Calculated properties

According to HSE06, S1 Se3 Sn3 Zn1 (R3m, No. 160) has a computed bandgap of 0.00 eV.
At the SevenNet-0 (machine-learned potential) level, Ca2 Mg1 N1 P1 (P4/mmm, No. 123) shows a cell volume per atom of 18.9 Å³/atom.
At the MACE-MPA-0 (machine-learned potential) level, In3Au3AlAs7 (R3m) shows a shear modulus (VRH average) of 14.18 GPa, a modulus of elasticity (Hill average) of 39.32 GPa, an elastic stiffness constant C11 of 85.70 GPa, an elastic stiffness constant C12 of 49.30 GPa, an elastic stiffness constant C13 of 41.29 GPa and an elastic stiffness constant C33 of 83.34 GPa.
According to MACE-MPA-0 (machine-learned potential), InGaAlP3 (P3m1) has an elastic stiffness constant C44 of 32.21 GPa, a ν (Hill average) of 0.296, a Vickers hardness (empirical model) of 5.755 GPa, an aggregate compressional wave velocity VP of 5.952 km s⁻¹, a polycrystalline transverse sound velocity of 3.205 km s⁻¹ and a θD from the mean sound velocity of 376.2 K.
According to HSE06, Cu2 Ge1 S2 Te2 Zn1 (Fmm2, No. 42) (4 GPa) has a computed minimum direct band gap of 0.613 eV.
According to PBEsol, LuCoPO (P4/nmm) (+0.75% biaxial strain in the (001) plane) has a mean density of states in a window of roughly ±0.2 eV centred on EF of 0.304 states/eV per atom, a spin polarization near the Fermi level of 19.79 %, a largest local magnetic moment (spin contribution) of 0.448 Bohr magnetons, an E_strained − E_unstrained of 1.191 meV per atom and an average in-plane normal stress (+ tensile, − compressive) of 1.904 GPa.
According to r2SCAN, Y3AgO6 (yttrium silver oxide) (P2/m, No. 10) has a total (electronic + ionic) dielectric constant of 18.6.
According to rVV10, Hf1 Se1 Te1 (C2/m, No. 12) (6 GPa) has a lowest ω_opt(Γ) (< 0 if imaginary) of 62.38 cm-1.
At the PBEsol level, PbSi5 (lead silicide) (C2/m, No. 12) (under biaxial strain of +1.2% in the (001) plane) (remark: without LO-TO splitting) shows a highest-frequency Γ mode without LO–TO splitting of 483 cm-1.
According to HSE06, Ge2 Pb1 Si8 Sn1 (P1, No. 1) has a cell volume per atom of 22.9 Å³/atom.
At the rev-vdW-DF2 level, AuAlS2 (gold aluminum sulfide) (R-3m, No. 166) shows a cell volume per atom of 19.4 Å³/atom.
According to HSE06, SrP4 (strontium phosphide) (P21/c, No. 14) has a mass per unit volume of 2.774 g/cm3, a mean NN distance of 2.331 Å, a lattice parameter a of 6.076 Å, a cell length b of 5.317 Å, a unit cell dimension c of 7.897 Å and an angle β between the conventional lattice vectors a and c of 96.97 deg.